{"formula": "the reaction Cu(CF3C(O)CC(CF3)O)(vtms)* → Cu(vtms)* + CF3C(O)CC(CF3)O* on Al/Cu-terminated η2-CuAl(001) (axes b < c < a)", "case": "vtms: vinyltrimethylsilane, SiC5H12", "xc": "rev-vdW-DF2", "Cu-O distance in the transition state (breaking bond) [Å]": 2.27, "magnitude of the transition state's imaginary frequency (rigid slab) [cm-1]": 51, "net Bader charge on the adsorbate in the transition state [e]": -2.97, "zero-point correction to the forward barrier [eV]": -0.02}